| Crystal | Case | Functional | Remark | Result |
|---|---|---|---|---|
| In$_{2}$O$_{3}$ with an amorphous structure | In atom (neighbours O at 2.14, 2.14, 2.16, 2.18 and 2.34 Å; H at 2.04 Å; nearest metal In at 3.14 Å; 2.04 Å from the defect) at an O vacancy holding one H (charge +1; as H on metal; the missing O was bonded to 4 In; nearest metals In at 2.2 Å, In at 2.3 Å, In at 2.3 Å, In at 2.6 Å and In at 3.9 Å) | LAK ΔSCF on r2SCAN geometries | not checked against measurements; a learned potential made the glass; without the cell's charged background, about 0.2 eV higher per unit of positive charge | core-level In 3d binding-energy shift (relative to its element's mean in the defect-free film) 0.13 eV |
| a-In-Zn-O (cation ratio In:Zn = 5:1) | In atom (neighbours O at 2.05, 2.13, 2.15, 2.20, 2.30 and 2.34 Å; nearest metal In at 3.06 Å), melt-quench model no. 5, without defects | LAK ΔSCF on r2SCAN geometries | not checked against measurements; a learned potential made the glass | core-level In 3d binding-energy shift (relative to its element's mean in the defect-free film) 0.03 eV |
| bilayer of a-HfO$_{2}$ on top of a-InGaZn$_{4}$O$_{7}$ | In atom (bonded to 5 O at 2.04 to 2.32 Å; 3.1 Å from the defect's centre; 0.5 Å into the amorphous InGaZn4O7 from the interface) at an O vacancy (charge +2; 2.0 Å into the amorphous InGaZn4O7 from the interface) in a stack | HSE06 ΔSCF | atoms' shifts narrowly missed their lab check; one small model of the interface; includes a wider rearrangement of the stack; atoms move off their sites | core-level In 3d binding-energy shift (relative to the same atom without the defect) 0.63 eV |
| InGaZnO$_{4}$ with an amorphous structure | In atom (with a share of the trapped electrons; neighbours O at 2.04, 2.20, 2.23 and 2.37 Å; nearest metal Zn at 2.94 Å; 2.05 Å from the defect) at an O vacancy holding one H (charge -1; as H on metal; the missing O was bonded to 3 In and 1 Zn; nearest metals In at 1.7 Å, Zn at 1.7 Å, In at 2.1 Å, In at 2.5 Å and Ga at 3.6 Å) | HSE06 ΔSCF on r2SCAN geometries | not checked against measurements; a learned potential made the glass; it may ionize in a larger cell; metals trap two of the electrons, and in HSE06 such forms are almost never as stable as charge +1; without the cell's charged background, about 0.2 eV higher per unit of positive charge | core-level In 3d binding-energy shift (relative to its element's mean in the defect-free film) -0.93 eV |
| a-InGaZnO (In:Ga:Zn = 3:1:2) | In atom (neighbours O at 2.08, 2.13, 2.21, 2.30 and 2.30 Å; H at 2.09 Å; nearest metal Zn at 3.16 Å; 2.07 Å from the defect) at an O vacancy holding two H (charge 0; as two H on metals; the missing O was bonded to 4 In; nearest metals In at 2.1 Å, In at 2.2 Å, In at 2.5 Å, In at 2.5 Å and Ga at 3.6 Å) | LAK ΔSCF on r2SCAN geometries | not checked against measurements; a learned potential made the glass | core-level In 3d binding-energy shift (relative to its element's mean in the defect-free film) 0.45 eV |
| a-InGaZnO (In:Ga:Zn = 2:1:3) | In atom (neighbours O at 2.12, 2.12, 2.15, 2.15, 2.20 and 2.30 Å; nearest metal Zn at 3.02 Å; 2.78 Å from the defect) at interstitial H (charge +1; as a hydroxyl; nearest metals In at 2.5 Å, Zn at 2.6 Å, In at 2.6 Å, Zn at 2.7 Å and Zn at 2.8 Å) | HSE06 ΔSCF on r2SCAN geometries | not checked against measurements; a learned potential made the glass; without the cell's charged background, about 0.2 eV higher per unit of positive charge | core-level In 3d binding-energy shift (relative to its element's mean in the defect-free film) 0.01 eV |
| a-InGaZnO (In:Ga:Zn = 1:4:1) | In atom (neighbours O at 2.09, 2.10, 2.16, 2.17, 2.27 and 2.60 Å; nearest metal Zn at 3.08 Å), melt-quench model no. 4, without defects | r2SCAN ΔSCF | not checked against measurements; a learned potential made the glass | core-level In 3d binding-energy shift (relative to its element's mean in the defect-free film) -0.08 eV |
| amorphous In-Ga-Zn oxide (In:Ga:Zn = 1:3:2) | In atom (with a share of the trapped electrons; neighbours O at 2.13, 2.17 and 2.17 Å; nearest metal In at 2.90 Å; 3.88 Å from the defect) at interstitial H (charge -1; as a hydroxyl; nearest metals Zn at 2.6 Å, Zn at 2.7 Å, Ga at 2.7 Å, In at 2.8 Å and Ga at 2.9 Å) | LAK ΔSCF on r2SCAN geometries | not checked against measurements; a learned potential made the glass; metals trap two of the electrons, and in HSE06 such forms are almost never as stable as charge +1; without the cell's charged background, about 0.2 eV higher per unit of positive charge | core-level In 3d binding-energy shift (relative to its element's mean in the defect-free film) -0.22 eV |
| a-InGaZnO (In:Ga:Zn = 5:1:6) | In atom (neighbours O at 2.03, 2.12, 2.12, 2.25, 2.35 and 2.52 Å; nearest metal In at 3.09 Å), melt-quench model no. 7, without defects | LAK ΔSCF on r2SCAN geometries | not checked against measurements; a learned potential made the glass | core-level In 3d binding-energy shift (relative to its element's mean in the defect-free film) 0.15 eV |
| a-In-Ga-O (cation ratio In:Ga = 2:1) | In atom (with a share of the trapped electrons; neighbours O at 2.16, 2.21, 2.39 and 2.52 Å; nearest metal In at 3.09 Å; 2.83 Å from the defect) at interstitial H (charge -1; as a hydroxyl; nearest metals In at 2.5 Å, Ga at 2.7 Å, In at 2.8 Å, In at 2.8 Å and Ga at 2.9 Å) | LAK ΔSCF on r2SCAN geometries | not checked against measurements; a learned potential made the glass; it may ionize in a larger cell; metals trap two of the electrons, and in HSE06 such forms are almost never as stable as charge +1; includes a lasting rearrangement of the glass; without the cell's charged background, about 0.2 eV higher per unit of positive charge | core-level In 3d binding-energy shift (relative to its element's mean in the defect-free film) -0.51 eV |
| a-In-Ga-O (cation ratio In:Ga = 1:2) | In atom (with a share of the trapped electrons; neighbours O at 2.10, 2.10 and 2.19 Å; nearest metal Ga at 2.67 Å; 1.67 Å from the defect) at an O vacancy (charge 0; the missing O was bonded to 1 In and 2 Ga; nearest metals In at 1.7 Å, Ga at 1.8 Å, Ga at 2.8 Å, Ga at 3.1 Å and In at 3.3 Å) | HSE06 ΔSCF on r2SCAN geometries | not checked against measurements; a learned potential made the glass; includes a lasting rearrangement of the glass | core-level In 3d binding-energy shift (relative to its element's mean in the defect-free film) -0.01 eV |
| a-InGaZnO (In:Ga:Zn = 5:1:3) | In atom (neighbours O at 2.14, 2.14, 2.14, 2.26, 2.33 and 2.45 Å; nearest metal Zn at 3.06 Å; 2.08 Å from the defect) at an O vacancy (charge +2; the missing O was bonded to 2 In and 2 Zn; nearest metals In at 2.1 Å, Zn at 2.4 Å, In at 2.5 Å, Zn at 2.7 Å and Zn at 2.9 Å) | HSE06 ΔSCF on r2SCAN geometries | not checked against measurements; a learned potential made the glass; includes a lasting rearrangement of the glass; without the cell's charged background, about 0.2 eV higher per unit of positive charge | core-level In 3d binding-energy shift (relative to its element's mean in the defect-free film) 0.29 eV |